DFT results

Crystal, Symmetry, Functional, Remark, Formation enthalpy [eV atom⁻¹], experiment
tetragonal Ge2WZr2, P4/mbm, PET-MAD-S 1.6 (machine-learned potential), -, -0.6, -
AuTlBr4, C2/m, RPA@r2SCAN, -, -0.5, -
Ir4Pt5, I4/mmm, SOGGA11, doubtful: it includes the strain energy of another functional's geometry, 0.1, -
tetragonal Co2IrMo4Rh, P4/mmm, LDA, -, -0.1, -
orthorhombic Co2TaY2, Immm, SevenNet-0 (machine-learned potential), -, -0.1, -
monoclinic Al3AsS2Se, Cm, r2SCAN+rVV10, -, -0.4, -
tetragonal Se4SiZn2, I-42d, MS0, doubtful: it includes the strain energy of another functional's geometry, -0.4, -
Y2TeO6, I-42m, PBEsol, -, -2.3, -
rhombohedral C3Nb3V, R3m, PBEsol, -, -0.6, -
Ga2B3NSb4, R3m, MACE-MPA-0 (machine-learned potential), -, 0.5, -
tetragonal Ni4Si6Y, I-42m, MS0, -, -0.3, -
rutile O2Ti, -, MS2, doubtful: it includes the strain energy of another functional's geometry, -3.3, "formation enthalpy -942 kJ/mol (rutile, 298 K)"
tetragonal AgIn5, P4/mmm, PET-OMAD-S (machine-learned potential), -, 0.0, -
trigonal Al4Ga4SSe7, P3m1, LDA, doubtful: it includes the strain energy of another functional's geometry, -0.7, -
monoclinic BiSiTe3, P21/m, r2SCAN+rVV10, -, 0.0, -
Sr2AuSbO6, C2/m, HSE06, -, -1.8, -